At the r2SCAN meta-GGA level, La3Ni2Ge4 (C2/m) shows a maximum ρλ over the transport axes of 55.3 ×10⁻¹⁶ Ω m².
According to r2SCAN meta-GGA, tetragonal Sc₂MnAuC (P4/mmm) has a NN Mn–C separation of 1.95 Å, a NN Sc–C separation of 2.26 Å and a NN Sc–Au separation of 2.99 Å.
At the r2SCAN meta-GGA level, tetragonal PrCo₂B₂C (I4/mmm) shows a real part of the dielectric constant at a wavelength of 633 nm of -1.4 and an imaginary part of the dielectric function at 633 nm of 24.
According to HSE06 hybrid DFT, triclinic ZnMnP₂O₇ (P-1) has a computed band gap Eg of 5.03 eV.
According to HSE06 hybrid DFT, monoclinic Na₂MnI₂Cl₂ (C2/m) has a computed direct gap Eg^dir of 4.51 eV and a computed band-gap energy (incl. SOC) of 4.36 eV.
At the r2SCAN meta-GGA level, monoclinic Sc₄Pd₂Ga₅ (P2/m) shows a NN Pd–Ga separation of 2.62 Å, a first-neighbor distance r(Ga–Ga) of 2.66 Å and a NN Sc–Pd separation of 2.71 Å.
According to r2SCAN meta-GGA, ErOF (R-3m) has an n-type DOS effective mass of 5.3 m_e, an effective density of states in the conduction band at 300 K of 3.1e+20 cm^-3, an energy offset of the second conduction band from the first of 1.68 eV, a valence-band hole effective mass of 2.8 m_e, a hole density-of-states effective mass of 8.7 m_e and an effective density of states for holes at T = 300 K of 6.4e+20 cm^-3.
According to r2SCAN meta-GGA, monoclinic Y₂AuGe₂ (C2/m) has an ωp of 2.78 eV, a vF,rms of 3.69 ×10⁵ m/s, a λ × ρ0 of 27.3 ×10⁻¹⁶ Ω m², an ωp,min of 2.28 eV, a highest plasma frequency ωp in any direction of 3.32 eV and a resistivity–mean free path product along the best axis of 19.7 ×10⁻¹⁶ Ω m².
At the r²SCAN+U+rVV10 level, CsPb2MnCl8 (P-1) shows an energy above hull (E_hull) of 40 meV/atom, a crystal density of 4.28 g/cm3 and an energy of formation including the spin-orbit interaction of -1.448 eV per atom.
At the r2SCAN meta-GGA level, Mn2Ti3S8 (C2/m) shows a formation energy of -1.34 eV per atom.
According to r²SCAN+rVV10, monoclinic (NS₂)(AsF₆) (C2/m) has a formation energy of -1.56 eV per atom. Experiment gives (NS2)(AsF6) (phase not stated) a formation enthalpy of -1413.8 kJ/mol (298 K, fluorine reaction calorimetry).
According to r2SCAN meta-GGA, hexagonal Y₂Ru₃Ir (P6₃/mmc) has a C11 of 281 GPa, a C12 of 177 GPa, a C13 of 126 GPa, a C33 of 279 GPa and a C44 of 53.1 GPa.
According to r2SCAN meta-GGA, hexagonal MnNi₆Sn (P-6m2) has a R at λ = 450 nm of 54 %, a R at λ = 550 nm of 60 %, a R at λ = 633 nm of 67 % and a R at λ = 650 nm of 66 %.
According to r²SCAN+U shifted to the HSE06 gap, Mg2WMoO6 (P1) has a n∞ of 2.27, a high-frequency dielectric constant ε∞ of 5.16, a refractive index at 589 nm of 2.50, a birefringence Δn at long wavelengths of 0.043, an optical anisotropy Δn (589 nm) of 0.267 and an optical absorption edge at 1 μm⁻¹ (direct transitions only) of 1.59 eV.
At the r²SCAN shifted to the HSE06 gap level, YbBO3 (R-3c) shows a no(589 nm) of 1.77 and a refractive index for 589 nm light polarised parallel to the c-axis of 1.70. In the lab, YbBO3 (phase not stated) shows a refractive index of 1.822 (at 589 nm, greatest principal value).
According to r²SCAN+U, orthorhombic LaMn₂AmO₆ (Pmc2₁) has an average atomic basin volume of lanthanum from Bader analysis of 17.4 Å³, an average atomic basin volume of manganese from Bader analysis of 7.7 Å³, an average atomic basin volume of americium from Bader analysis of 16.8 Å³ and an average atomic basin volume of oxygen from Bader analysis of 12.0 Å³.
According to r2SCAN meta-GGA, tetragonal Sc₂ZnSn₂ (P4/mbm) has a V/N of 22.0 Å3/atom.
According to r2SCAN meta-GGA, orthorhombic La₂Ir₅Ge₄ (Fmmm) has an average atomic basin volume of lanthanum from Bader analysis of 21.1 Å³, an average atomic basin volume of iridium from Bader analysis of 21.3 Å³ and an average atomic basin volume of germanium from Bader analysis of 14.8 Å³.
According to r2SCAN meta-GGA, tetragonal Rh₄AuAl₅ (P4/mmm) has a maximum ρλ over the transport axes of 16.5 ×10⁻¹⁶ Ω m².
According to r2SCAN meta-GGA, CaBiO3 (C2/c) has an n-type DOS effective mass of 0.63 m_e, an effective density of states in the conduction band at 300 K of 1.2e+19 cm^-3, an energy offset of the second conduction band from the first of 1.57 eV, a valence-band hole effective mass of 2.5 m_e, a hole density-of-states effective mass of 6.7 m_e and an effective density of states for holes at T = 300 K of 4.4e+20 cm^-3.
At the r²SCAN+U level, RbBa2Ni2F11 (I4/mmm) shows a m* of holes parallel to the (001) plane of 11 m_e.
At the HSE06 hybrid DFT level, BaRhIrO6 (P312) shows a computed band gap Eg of 0.28 eV.
According to r2SCAN meta-GGA, rhombohedral La₂Co₃Ni (R-3m) has a formation energy of -0.05 eV per atom.
At the r²SCAN+rVV10 level, tetragonal YCu₂Sb₂O₄S₂ (I4/mmm) shows a hyperbolic window width of 0.63 eV and a mean imaginary dielectric constant ε₂ due to interband transitions at wavelengths of 800 to 2500 nm of 1.3.